Calculated properties

According to r2SCAN+rVV10, the reaction Hf(OiPr)4 → Hf(OiPr)3* + OiPr* (Hf(OiPr)4 = tetraisopropoxohafnium) on bare TaN(100) (cubic, distorted) (1.54 nm² of surface per supercell) (remark: this method missed its lab check on barriers; a structure isn't fully relaxed; the ideal slab's distortion is peculiar to this cell) has an activation barrier from the adsorbed state of 1.85 eV and an energy of the transition state with respect to the separated reactants of -3.06 eV.
According to ωB97M-V//r2SCAN+rVV10, the reaction MoO2(acac)* + H2 → MoHO(OH)(acac)* on amorphous MoO3 with 4.1 OH per nm² (a model of molybdenum's native oxide), carrying the product of O-H* + MoO2(acac)2 → O-MoO2(acac)* + Hacac (1.46 nm² of surface per supercell) (remark: not checked against measurements; a structure isn't fully relaxed; one patch of a glass that a learned potential made; the precursor's own reaction is doubtful) has an activation barrier from the adsorbed state of 1.98 eV.
At the r2SCAN+rVV10 level, the reaction [C6H5S]* + Mo(CO)6 → [C6H5S]Mo(CO)5* + CO at a full inhibitor layer of benzenethiol (bound by PhSH → C6H5S* + ½ H2; 2.8 per nm²), less one molecule per cell, on bare TiN(100) (1.78 nm² cell) (remark: not checked against measurements; its electronic state is in doubt) shows an activation barrier from the adsorbed state of 1.30 eV.
At the rev-vdW-DF2//r2SCAN+rVV10 level, the reaction Si-H* + MoOCl4 → Si-(MoOCl4·H)* on Si(110) covered by a monolayer of hydrogen (one atom bound to each uppermost Si) (1.25 nm² of surface per supercell) (remark: r2SCAN+rVV10 missed its lab check on barriers; an electron probably moves on adsorption; the path was followed in a higher electronic state) shows an activation barrier from the adsorbed state of 1.12 eV.
At the r2SCAN+rVV10 level, the reaction Mo(NtBu)2(NMe2)2 → Mo(NtBu)(NMe2)2* + NtBu* (Mo(NtBu)2(NMe2)2 = bis(tert-butylimido)bis(dimethylamido)molybdenum) on bare cobalt(0001) (1.47 nm² of surface per supercell) (remark: this method missed its lab check on barriers; a higher saddle may lie on the way) shows an activation barrier from the adsorbed state of 0.18 eV and an energy of the transition state with respect to the separated reactants of -2.66 eV.
At the r2SCAN+rVV10 level, the reaction Ru(PhEt)(Et-chd) → Ru(PhEt)* + Et-chd (Ru(PhEt)(Et-chd) = (1-ethyl-1,4-cyclohexadiene)(ethylbenzene)ruthenium) on clean, unfunctionalized surface of amorphous Al2O3 (1.11 nm² of surface per supercell) (remark: this method missed its lab check on barriers; a higher saddle may lie on the way; a lower path may exist; crowded by its periodic images; includes a rearrangement of the surface; one patch of a glass that a learned potential made; the saddle may be that of another motion) shows an activation barrier from the adsorbed state of 1.91 eV.
At the rev-vdW-DF2//r2SCAN+rVV10 level, the reaction N-H* + HfCp(NMe2)3 → N-Hf(C5H5)(NMe2)2* + HNMe2 (HfCp(NMe2)3 = (cyclopentadienyl)tris(dimethylamido)hafnium) on β-phase Si3N4 (0001) facet with areal densities [Si-H] = 6.0 nm⁻² and [NH] = 6.0 nm⁻² (1.50 nm² of surface per supercell) (remark: r2SCAN+rVV10 missed its lab check on barriers) shows an activation barrier from the adsorbed state of 1.58 eV and an energy of the transition state with respect to the separated reactants of 0.91 eV.
At the r2SCAN+rVV10 level, the reaction Ru(EtCp)2 → C14H17Ru* + H* (by C-H scission; Ru(EtCp)2 = bis(ethylcyclopentadienyl)ruthenium) at a full inhibitor layer of butanethiol (bound by BuSH → C4H9S* + ½ H2; 5.9 per nm²), less one molecule per cell, on bare Cu(100) (1.01 nm² cell) (remark: not checked against measurements; a higher saddle may lie on the way; crowded by its periodic images; the reference layer relaxed to a lower form) shows an activation barrier from the adsorbed state of 2.65 eV.
According to optB88-vdW//r2SCAN+rVV10, the reaction Cl* + MoF6 → F* + MoF5Cl on HfO2(-111) (monoclinic, chlorinated, terminal Cl 2.3/nm², bridging Cl 6.9/nm²) (1.31 nm² of surface per supercell) (remark: r2SCAN+rVV10 missed its lab check on barriers; includes the strain of a crowded layer; the saddle covers only part of the step) has an activation barrier from the adsorbed state of 0.92 eV and an energy of the transition state with respect to the separated reactants of 0.54 eV.
According to RPBE//r2SCAN+rVV10, the reaction C5H13O2Si* + H2 → C5H14O2Si + H* at a full inhibitor layer of trimethoxy(propyl)silane (bound by Si(nPr)(OMe)3 → SiC5H13O2* + CH2O* + ½ H2; 2.0 per nm²) on bare molybdenum(110) (1.54 nm² of surface per supercell) (remark: r2SCAN+rVV10 missed its lab check on layers' densities and losses; a lower path may exist; an unconfirmed saddle; the saddle may be that of another motion) has an activation barrier from the adsorbed state of 1.13 eV and an energy of the transition state with respect to the separated reactants of 1.16 eV.
At the r2SCAN+rVV10 level, the reaction Mo(CO)6 → Mo(CO)5* + CO* on adsorbate-free (111) surface of CoSi2 whose outermost trilayer is Si-Co-Si (1.10 nm² of surface per supercell) (remark: this method missed its lab check on barriers; a higher saddle may lie on the way; a lower, reacted state exists; includes a rearrangement of the surface; other bonds change too; the adsorbed molecule has a nearly broken bond) shows an activation barrier from the adsorbed state of 0.19 eV.
At the optB88-vdW//r2SCAN+rVV10 level, the reaction RuO4 → RuO3* + O* on W(110) surface covered by half a monolayer of oxygen on triply coordinated sites in a (2×1) pattern (1.13 nm² of surface per supercell) (remark: r2SCAN+rVV10 missed its lab check on barriers; a bond of the adsorbed molecule is much longer than in the gas; a higher saddle may lie on the way; a lower path may exist; includes a rearrangement of the surface; other bonds change too) shows an activation barrier from the adsorbed state of 0.27 eV.